crystal  symmetry  method  theoretical G0W0+SOC band-gap mismatch relative to a target of 0.95 eV [eV]
AuSiSb  R3m, rhombohedral  derived from G₀W₀@r2SCAN (with r2SCAN's spin-orbit coupling added)  0.06